Simulation summary

hexagonal La$_2$O$_3$ by DFT (PBEsol) -> static permittivity 26.2 [measured: static permittivity 30 (approximate)]
Al$_2$SbAs in P$\bar{4}$m2, 1:1 superlattice by DFT (PBE) (remark: doubtful) -> static permittivity 13.1